Simulation summary

Within hybrid DFT (HSE06), a (100)-oriented CuRuCaSi2 surface (I-4m2) (slab thickness = 11.9 Å) is found to have a mean density of states in a window of roughly ±0.2 eV centred on EF of 0.370 states/eV per atom.
A sheet of NbBSe (R-3m) (1 layer) was studied in MS-PBEl, where its mean density of states in a window of roughly ±0.2 eV centred on EF equals 0.221 states/eV per atom.
Within EV93, a (100)-oriented film of SnRuCa (~9 Å thick, indexed on the ordered crystal's axes) is found to have a mean density of states in a window of roughly ±0.2 eV centred on EF of 0.645 states/eV per atom.
Within hybrid DFT (HSE06), a (10-10)-oriented Sn2ZnHf6 surface (P-62m) (slab thickness = 19.8 Å) is found to have a mean density of states in a window of roughly ±0.2 eV centred on EF of 0.643 states/eV per atom.